Computed values

Crystal  Space group  Functional  Upper bound on the polar well depth [meV/atom]  Energy of the nonpolar reference structure relative to the polar phase [meV/atom]
Ge4Te3Se  R3m  r2SCAN+rVV10  33.8  33.8